reaction PtF6* → PtF5* + F* on Si-terminated PtSi(011) (axes b < a < c) precovered with 3.8 CH3 per nm², slab cell with a surface area of 1.58 nm² | RPBE//rev-vdW-DF2 (remark: any barrier to entering the layer is left out; no saddle, as the path falls straight to the products; further bonds break past the saddle) | E_max(proposed path) − E(gas-phase reactant) -5.88 eV
the reaction Al(CH3)2Cl* → Al(CH3)2* + Cl* on Al/Sc-terminated Al3Sc(111) precovered with 10.3 Sc per nm², 1.16 nm² cell | r2SCAN+rVV10//rev-vdW-DF2 (remark: the same calculation in rev-vdW-DF2 missed its lab check on clean surfaces' barriers; may include the slab's own magnetism; no saddle was found on the path) | E_max(proposed path) − E(gas-phase reactant) -3.02 eV
reaction AlH3(N(CH3)3)* → AlH3* + N(CH3)3* on Al-terminated Al3Ti(110) precovered with 3.6 N(CH3)2 per nm², slab cell with a surface area of 1.4 nm² | rev-vdW-DF2 (remark: this method missed its lab check on clean surfaces' barriers; getting through the layer probably has a higher barrier; no saddle, as the path falls straight to the products; the top lies below the separated reactants or products) | E_max(proposed path) − E(gas-phase reactant) -0.60 eV
dissociation of adsorbed IrCl(CO)₃ into adsorbed Ir(CO)₃ and Cl on CH₃-precovered Ir(111) (5.8 CH₃ per nm²), slab cell with a surface area of 1.03 nm² | optB88-vdW//rev-vdW-DF2 (remark: the same calculation in rev-vdW-DF2 missed its lab check on clean surfaces' barriers; no saddle, as the path falls straight to the products) | E_max(proposed path) − E(gas-phase reactant) -2.06 eV
the reaction Co(CO)4* → Co(CO)3* + CO* on Co/Si-terminated CoSi(100) precovered with 5.1 CH3 per nm², 1.17 nm² cell | optB88-vdW//rev-vdW-DF2 (remark: the same calculation in rev-vdW-DF2 missed its lab check on clean surfaces' barriers; the barrier may be too low, as DFT didn't follow the whole path; no saddle was found on the path) | E_max(proposed path) − E(gas-phase reactant) -2.33 eV
bond-breaking step O₃* → O₂* + O* on chlorine-precovered rhodium (111), 4.0 Cl nm⁻², slab cell with a surface area of 1.01 nm² | r2SCAN+rVV10//rev-vdW-DF2 (remark: the same calculation in rev-vdW-DF2 missed its lab check on clean surfaces' barriers; a stray imaginary mode, so a lower structure may lie near; any barrier to entering the layer is left out; no saddle was found on the path; the slab's lower magnetic state isn't used) | E_max(proposed path) − E(gas-phase reactant) -2.75 eV
dissociation of adsorbed O₃ into adsorbed O₂ and O on C₂H₅-precovered Ru(0001) (2.9 C₂H₅ per nm²), slab cell with a surface area of 1.02 nm² | rev-vdW-DF2 (remark: this method missed its lab check on clean surfaces' barriers; the layer rearranges into a higher form than its reference, and a lower one may exist; the search may have missed a lower arrangement of the layer; no saddle, as the path falls straight to the products; a reactant or product has no intact minimum) | E_max(proposed path) − E(gas-phase reactant) -3.09 eV
reaction MoH2Cp2* → MoHCp2* + H* on Mo(321) precovered with 10.8 NH per nm², slab cell with a surface area of 1.67 nm² | rev-vdW-DF2 (remark: this method missed its lab check on clean surfaces' barriers; no saddle, as the path falls straight to the products) | E_max(proposed path) − E(gas-phase reactant) -0.34 eV